HSE06 run on KLiO (P63/mmc) finished: theoretical bandgap energy = 4.18 eV